First-principles data

Formula; Space group; System; Functional; Result
SnPb2Mg3Se6; C2/m; (010) surface, 6.2 Å film; r²SCAN; "mean distance to the closest neighbouring atom 2.721 Å; film thickness t from the outermost nuclear positions 4.335 Å; shortest nearest-neighbor distance 2.592 Å"
Ni2Ge; P63/mmc, No. 194; (11-20) surface plane, 6.0 Å film; GGA-PBEsol; "mean distance to the closest neighbouring atom 2.383 Å; film thickness t from the outermost nuclear positions 4.344 Å; shortest nearest-neighbor distance 2.327 Å"
LiBi; P4/mmm, No. 123; (110) surface plane, 7.1 Å film; GGA-PBEsol; "mean distance to the closest neighbouring atom 3.129 Å; film thickness t from the outermost nuclear positions 4.711 Å; shortest nearest-neighbor distance 3.121 Å"
ZrTiO4; P2/c, No. 13; (010) surface plane, 11.0 Å film; GGA-PBEsol; "mean distance to the closest neighbouring atom 1.911 Å; film thickness t from the outermost nuclear positions 9.724 Å; shortest nearest-neighbor distance 1.837 Å"
HfGa2-type TiAl2; -; (001) surface plane, 18.1 Å film; GGA-PBEsol; "mean distance to the closest neighbouring atom 2.714 Å; film thickness t from the outermost nuclear positions 16.28 Å; shortest nearest-neighbor distance 2.672 Å"
rosiaite (PbSb2O6); -; (11-20) surface plane, 5.4 Å film; GGA-PBE; "mean distance to the closest neighbouring atom 1.990 Å; film thickness t from the outermost nuclear positions 4.240 Å; shortest nearest-neighbor distance 1.875 Å"
MgCuAl2; Cmcm; (001) surface, 7.0 Å film; GGA-PBEsol; "mean distance to the closest neighbouring atom 2.476 Å; film thickness t from the outermost nuclear positions 6.036 Å; shortest nearest-neighbor distance 2.409 Å"
K2CuAs; Cmcm, No. 63; (010) surface plane, 11.4 Å film; GGA-PBE; "mean distance to the closest neighbouring atom 2.797 Å; film thickness t from the outermost nuclear positions 10.95 Å; shortest nearest-neighbor distance 2.292 Å"
In5PAs2Sb2; R3m, No. 160; (11-20) surface plane, 4.5 Å film; GGA-PBE; "mean distance to the closest neighbouring atom 2.655 Å; film thickness t from the outermost nuclear positions 3.229 Å; shortest nearest-neighbor distance 2.518 Å"
W3S3TeSe2; Cm, No. 8; 2D form, 2 layers; r2SCAN+D3(BJ); "mean distance to the closest neighbouring atom 2.474 Å; out-of-plane distance between the outermost atoms 10.03 Å; average spacing between neighboring layers 6.580 Å"
rock-salt AgBr; Fm-3m, No. 225; (001) surface plane, 5.8 Å film; GGA-PBE; "mean distance to the closest neighbouring atom 2.809 Å; film thickness t from the outermost nuclear positions 3.206 Å; shortest nearest-neighbor distance 2.809 Å"
L10 NiFe; P4/mmm, No. 123; (101) surface plane, 4.1 Å film; GGA-PBE; "mean distance to the closest neighbouring atom 2.422 Å; film thickness t from the outermost nuclear positions 2.026 Å; shortest nearest-neighbor distance 2.413 Å"
Ga3AlP3As; R3m, No. 160; (11-20) surface plane, 3.9 Å film; GGA-PBEsol; "mean distance to the closest neighbouring atom 2.304 Å; film thickness t from the outermost nuclear positions 2.660 Å; shortest nearest-neighbor distance 2.281 Å"
InGaAlSb3; Imm2; (100) surface, 4.4 Å film; GGA-PBEsol; "mean distance to the closest neighbouring atom 2.652 Å; film thickness t from the outermost nuclear positions 2.918 Å; shortest nearest-neighbor distance 2.609 Å"
PbSnS2; P21/m, No. 11; 2D form, 3 layers; rev-vdW-DF2; "mean distance to the closest neighbouring atom 2.674 Å; out-of-plane distance between the outermost atoms 14.45 Å; average spacing between neighboring layers 5.780 Å"
Ga2TeSe; P3m1, No. 156; 2D form, 4 layers; PBE+D3(BJ); "mean distance to the closest neighbouring atom 2.517 Å; out-of-plane distance between the outermost atoms 28.99 Å; average spacing between neighboring layers 7.987 Å"
MnFe2; Fmmm, No. 69; (001) surface plane, 18.1 Å film; GGA-PBE; "mean distance to the closest neighbouring atom 2.423 Å; film thickness t from the outermost nuclear positions 16.00 Å; shortest nearest-neighbor distance 2.408 Å"
In2PSb; R3m, No. 160; (11-20) surface plane, 6.7 Å film; GGA-PBE; "mean distance to the closest neighbouring atom 2.642 Å; film thickness t from the outermost nuclear positions 5.276 Å; shortest nearest-neighbor distance 2.542 Å"
AgCuAl3; P3m1, No. 156; (11-20) surface plane, 4.2 Å film; r²SCAN; "mean distance to the closest neighbouring atom 2.547 Å; film thickness t from the outermost nuclear positions 2.502 Å; shortest nearest-neighbor distance 2.506 Å"
Ge2TeSe; Pmc21, No. 26; 2D form, 4 layers; rev-vdW-DF2; "mean distance to the closest neighbouring atom 2.633 Å; out-of-plane distance between the outermost atoms 20.11 Å; average spacing between neighboring layers 5.788 Å"
Ta2NbCN2; Amm2, No. 38; (010) surface plane, 18.5 Å film; GGA-PBE; "mean distance to the closest neighbouring atom 2.081 Å; film thickness t from the outermost nuclear positions 17.52 Å; shortest nearest-neighbor distance 1.978 Å"
Fe2C; Pnnm, No. 58; (001) surface plane, 7.0 Å film; GGA-PBEsol; "mean distance to the closest neighbouring atom 1.869 Å; film thickness t from the outermost nuclear positions 5.733 Å; shortest nearest-neighbor distance 1.829 Å"
L11 PtPd; -; (11-20) surface plane, 7.0 Å film; GGA-PBE; "mean distance to the closest neighbouring atom 2.673 Å; film thickness t from the outermost nuclear positions 5.507 Å; shortest nearest-neighbor distance 2.604 Å"
Cd3F2Br4; I4/mmm; (100) surface, 11.9 Å film; GGA-PBEsol; "mean distance to the closest neighbouring atom 2.398 Å; film thickness t from the outermost nuclear positions 11.64 Å; shortest nearest-neighbor distance 2.031 Å"